Compound	Space group	Case	Functional	Remark	Energy of formation [eV]
Ti3Nb2Ru6Al	Pmm2	neutral Al(Nb) center (site 2 of 2), 24 atoms per supercell, pure elements as reference	HSE06	doubtful: it includes the strain energy of another functional's geometry	-1.7